Calculated properties

formula; space group; theory; result; experimental value
diamond (carbon); -; r²SCAN+rVV10; "density 3.54 g/cm³; energy above competing phases 72 meV/atom; cohesive energy 7.64 eV/atom"; density = 3.51 g/cm³ (diamond, type IIa), cohesive energy = 713 kJ/mol (diamond, enthalpy of atomization)
tetragonal BePt₂Fe; No. 139; r2SCAN meta-GGA; "density 14.51 g/cm³; energy above competing phases 110 meV/atom; cohesive energy 5.42 eV/atom; states at Fermi level 0.22 per eV per atom"; -
tetragonal AlZn₇Ca₂; No. 115; GGA-PBEsol; "density 5.14 g/cm³; energy above competing phases 23 meV/atom; states at Fermi level 0.43 per eV per atom"; -
KLi2As; Pmmn; r2SCAN meta-GGA; "density 2.28 g/cm³; energy above competing phases -11 meV/atom; cohesive energy 2.44 eV/atom"; -
tetragonal RuNb₄Ta₄; No. 139; r2SCAN meta-GGA; "density 12.70 g/cm³; energy above competing phases -6 meV/atom; cohesive energy 7.26 eV/atom; states at Fermi level 1.00 per eV per atom"; -
tetragonal Be₄Pt₅Ti; No. 123; r2SCAN meta-GGA; "density 14.54 g/cm³; energy above competing phases -1 meV/atom; cohesive energy 5.67 eV/atom; states at Fermi level 0.22 per eV per atom"; -
Ba3FeSbO7; I4mm; r²SCAN+U; "density 6.43 g/cm³; energy above competing phases 2 meV/atom"; -
hexagonal Ta₄MnS₈; No. 194; r2SCAN meta-GGA; "density 7.08 g/cm³; energy above competing phases -11 meV/atom; cohesive energy 5.78 eV/atom; states at Fermi level 0.36 per eV per atom"; -
tetragonal Ni₂Ti; No. 139; r2SCAN meta-GGA; "density 7.52 g/cm³; energy above competing phases 68 meV/atom; cohesive energy 5.04 eV/atom; states at Fermi level 0.78 per eV per atom"; -
Hg2SnSe4; I-4; r2SCAN meta-GGA; "density 6.83 g/cm³; energy above competing phases 1 meV/atom; cohesive energy 2.37 eV/atom"; density = 7.03 g/cm³ (thiogallate (defect chalcopyrite), directly measured density)
rhombohedral NiZnLa₂O₆; No. 148; r²SCAN+U; "density 7.19 g/cm³; energy above competing phases 2 meV/atom"; -
monoclinic yttrium oxide hydroxide; -; r2SCAN meta-GGA; "density 4.58 g/cm³; energy above competing phases -25 meV/atom; cohesive energy 5.90 eV/atom"; -
CaAl2Si2-type BaCd2As2; P-3m1; r²SCAN+rVV10; "density 6.25 g/cm³; energy above competing phases -87 meV/atom; cohesive energy 3.00 eV/atom"; -
Y3Ni2Ga7; Cmmm; r2SCAN meta-GGA; "density 6.61 g/cm³; energy above competing phases 25 meV/atom; cohesive energy 4.13 eV/atom; states at Fermi level 0.44 per eV per atom"; -
orthorhombic Ga₂Fe₅Si; No. 59; r2SCAN meta-GGA; "density 7.65 g/cm³; energy above competing phases 112 meV/atom; cohesive energy 4.26 eV/atom; states at Fermi level 0.43 per eV per atom"; -
monoclinic Ta₃AlO₉; No. 15; r2SCAN meta-GGA; "density 6.64 g/cm³; energy above competing phases 202 meV/atom; cohesive energy 7.02 eV/atom"; -